Computed values

Task: estimate the r²SCAN+rVV10 result for MnPtCl6 (R-3).
Answer: highest spin magnetic moment among all atomic sites 4.534 μ_B

Task: estimate the SevenNet-0 (machine-learned potential) result for Hf2SnAs3 (P-4m2) (remark: without LO-TO splitting).
Answer: highest-frequency Γ mode without LO–TO splitting 200 cm-1

Q: What does HSE06 give for InAl4P5 (R3m) (+1% biaxial strain in the (0001) plane)?
A: The calculated smallest valence-to-conduction band gap at the same k-point is 2.740 eV.

Q: What does r2SCAN give for tetragonal Ga2Te5 (No. 87) ((001)-plane biaxial strain: +2.4%, cell clamped out of plane)?
A: The average nearest-neighbor distance is 2.713 Å, the smallest first-neighbour distance of gallium is 2.656 Å and the d_max from Ga to its first coordination shell is 2.656 Å.